r2SCAN+rVV10 gives the (110) surface of Sc4CoPd3Bi4 [P-43m] a specific surface energy of 1.34 J/m².
DFT-r2SCAN predicts that the (10-10) surface of Ti5FeSb6 [P-3m1] has a specific surface energy of 1.07 J/m².